With r²SCAN, we obtain for AlO3Sc [C2/m, #12] (temperature: 300, grain: 1) a largest principal value of the r2SCAN BTE lattice thermal conductivity tensor at 300 K of 37.20 W m⁻¹ K⁻¹, a Tr(κ_L)/3 of the isotopically pure material at 300 K (BTE, r2SCAN functional) of 26.19 W m⁻¹ K⁻¹, a four-phonon scattering rate of heat-carrying phonons normalized to their total rate at 300 K (Boltzmann equation, r2SCAN functional) of 3.0 %, a MFP below which phonons contribute 50% of κ_lat at 300 K (r²SCAN, BTE) of 65.4 nm, a lattice contribution to the thermal conductivity along a at 300 K (Boltzmann transport, r2SCAN functional) of 17.31 W m⁻¹ K⁻¹ and a b-axis κ_l at T = 300 K obtained by solving the BTE with the r²SCAN functional of 37.20 W m⁻¹ K⁻¹.